{"formula": "an isolated pair of neutral Co and Hg atoms", "case": "lowest electronic state found", "xc": "scalar-relativistic r2SCAN", "highest occupied orbital energy (2.4 Å apart) [eV]": -3.94}